{"compound": "tetragonal strontium titanate", "system": "neutral Li in an interstitial position (Li_i), 40 atoms per supercell", "method": "PBEsol", "max. displacement of host atoms [Å]": 0.343}
{"compound": "Ti3ZrHf4S16", "space_group": "P-3m1", "method": "MACE-MPA-0+D3(BJ) (machine-learned potential)", "remark": "doubtful: the cell and its end members may not have kept one structure", "energy of mixing ΔE_mix (reference states: HfZrS4 and HfTiS4, both in space group P-3m1) [meV per atom]": 0.497}
{"compound": "portlandite (CaH2O2)", "system": "free-standing 2D crystal, 1 monolayer", "method": "HSE06@PBE", "theoretical Eg [eV]": 5.34}
{"compound": "NiFe2Mn", "space_group": "P4/mmm", "method": "PET-OMat-S (machine-learned potential)", "lowest zone-centre optic mode frequency (negative when imaginary) [cm-1]": 154.4}
{"compound": "PtNi2", "space_group": "Immm", "system": "(100) surface, 4.0 Å film", "method": "PBEsol", "density of states within about 0.2 eV of the Fermi energy [states/eV per atom]": 1.854, "spin polarisation in the vicinity of the Fermi level [%]": -76.19, "maximum spin magnetic moment on a single atom [μB]": 0.876}
{"compound": "hcp cobalt(0001)", "system": "film thickness 18.1 Å", "method": "WC", "remark": "doubtful: it includes the strain energy of another functional's geometry", "specific surface energy [J/m²]": 2.48, "observed": "Co (β (HCP), P63/mmc): mean surface energy = 2.1 J/m²"}
{"compound": "FeSb2", "space_group": "Pnnm", "system": "(010) surface, 9.6 Å film", "method": "r2SCAN", "remark": "doubtful", "WF [eV]": 4.83}
{"compound": "Ga3Nb2Hf3", "space_group": "P6_3/mcm", "method": "LDA", "density of states within about 0.4 eV of the Fermi energy [states/eV per atom]": 0.546}